{"compound": "CaRhN (calcium rhodium nitride)", "space_group": "P4/mmm", "method": "DFT-LDA", "density of states within about 0.4 eV of the Fermi level [states/eV per atom]": 0.492}
{"compound": "SrRuO4F", "space_group": "C2/m", "method": "DFT-LDA", "density of states within about 0.4 eV of the Fermi level [states/eV per atom]": 0.549, "spin polarisation near the Fermi level [%]": 27.67, "largest spin moment on one atom [μB]": 0.453}